Calculated properties

crystal & space group & theory & V/N [Å³/atom] \\
\hline
rhombohedral CrRuCN & R3m & GGA-PBE & 9.7 \\